Computed values

r2SCAN predicts that orthorhombic rubidium calcium copper fluoride (RbCaCuF₆) (Imma) has an effective hole mass along the crystallographic c axis of 3.8 mₑ and an effective hole mass parallel to a of 6.0 mₑ.

r2SCAN+U gives LiGaCrO4 (C2/c) an effective hole mass along the crystallographic c axis of 1.5 mₑ, a mh* normal to the bc plane of 4.6 mₑ and a hole effective mass along b of 27 mₑ.